Computed values

formula & space group & case & theory & remark & specific surface energy [J/m2] \\
\hline
UCu$_{2}$Si$_{2}$ & I4/mmm, No. 139 & (100) surface, film thickness 5.8 Å & GGA-PBEsol & - & 2.08 \\
Ir$_{3}$Zn & Imm2, No. 44 & (100) surface, film thickness 8.2 Å & PET-OMat-S (machine-learned potential) & - & 2.38 \\
Rb2NaIrBr6 & P-3m1 & (10-10) surface, 12.7 Å film & HSE & - & 0.08 \\
CuInSn2 & P4/mmm & (110) surface, 11.3 Å film & AM05 & - & 0.48 \\
K2Po & Fm-3m & (111) surface, 4.8 Å film & HSE & - & 0.14 \\
La2STe2 & Cmc21 & (110) surface, 8.7 Å film & PBEsol+D3(BJ) & doubtful: it includes the strain energy of another functional's geometry & 0.97 \\
Mg$_{2}$IrAl$_{3}$ & P6$_{3}$/mmc, No. 194 & (10$\bar{1}$0) surface, film thickness 4.5 Å & r2SCAN+D3(BJ)-ATM & - & 1.25 \\
Ti2ZnSn & I4/mmm & (100) surface, 8.0 Å film & rVV10 & doubtful: it includes the strain energy of another functional's geometry & 1.46 \\
SrNiSi$_{2}$ & R$\bar{3}$m, No. 166 & (10$\bar{1}$0) surface, film thickness 4.5 Å & GGA-PBEsol & - & 1.21 \\
PtPdTe$_{2}$Se$_{2}$ & Pc, No. 7 & (010) surface, film thickness 13.0 Å & SevenNet-0 (machine-learned potential) & - & 0.10 \\
ordered W$_{0.5}$Mo$_{0.5}$ & P4/nmm, No. 129 & (100) surface, film thickness 8.9 Å & MACE-MPA-0 (machine-learned potential) & - & 3.01 \\
Rb$_{3}$As$_{2}$ & C2/c, No. 15 & (110) surface, film thickness 12.6 Å & r²SCAN & - & 0.23 \\